{"formula": "silicon", "case": "oxygen–gold complex (O_i–Au_Si), charge 0, Cs symmetry", "xc": "HSE06 at r2SCAN's lattice", "mean distance from O to 2 Si neighbours (for the defect's O, 64-site cell, one k-point) [Å]": 1.628}